We ran SCAN on tetragonal CoAg₃Cu₂ (space group P4mm) (under an applied pressure of 4.5 GPa) and found that its net magnetic moment μ is 0.29 μB per atom. We ran PBE on cubic Ti₆Co₈Ni₈Ge₇ (space group Fm-3m) and found that its net magnetic moment μ is 0.00 μB per atom. When cubic MnS₂ (space group Pa-3) is calculated with LDA, the net magnetic moment μ is 0.33 μB per atom. We ran PBE on tetragonal Mn₃NiN (space group P4/mmm) and found that its net magnetic moment μ is 0.93 μB per atom.